Computed values

HSE06+D3 gives ZrS₃ (P2₁/m, no. 11) a calculated smallest direct gap of 2.01 eV, a D_calc of 3.93 g/cm^3 and a formation energy ΔEcp relative to the most competing phases of -126 meV per atom. As measured, it has a smallest direct gap of 2.57 eV (ZrSe3 type, single crystal, E perpendicular to b, optical absorption) and a density of 3.82 g/cm³.
HSE06 predicts that CuVO₃ (R3c, no. 161) has a calculated smallest direct gap of 1.42 eV.
PBEsol gives Li₂CaGeO₄ (I-42m, no. 121) a calculated smallest direct gap of 4.38 eV.
HSE06 gives LuOCl (P4/nmm, no. 129) a calculated smallest direct gap of 6.58 eV.